With r2SCAN, we obtain for rhombohedral CoAuS2 (#166) (at 300 kelvin) an a-axis lattice thermal conductivity of a single 100 nm grain of 19 W/mK, a b-axis κph within one 100 nm crystallite of 19 W/mK and a grain-interior phonon thermal conductivity parallel to c at 100 nm grain size of 11 W/mK. Calculations on rhombohedral Zn3Ga2Se6 (#146) (at 300 kelvin) with r2SCAN yield an a-axis lattice thermal conductivity of a single 100 nm grain of 2.5 W/mK, a b-axis κph within one 100 nm crystallite of 2.5 W/mK and a grain-interior phonon thermal conductivity parallel to c at 100 nm grain size of 3.0 W/mK. With r2SCAN, we obtain for orthorhombic Ca2Pb (#62) (at 300 kelvin) an a-axis lattice thermal conductivity of a single 100 nm grain of 0.84 W/mK, a b-axis κph within one 100 nm crystallite of 1.1 W/mK and a grain-interior phonon thermal conductivity parallel to c at 100 nm grain size of 0.84 W/mK. Calculations on rhombohedral PbMgF6 (#148) (at 600 kelvin) with r2SCAN yield an a-axis lattice thermal conductivity of a single 100 nm grain of 1.9 W/mK, a b-axis κph within one 100 nm crystallite of 1.9 W/mK and a grain-interior phonon thermal conductivity parallel to c at 100 nm grain size of 2.5 W/mK.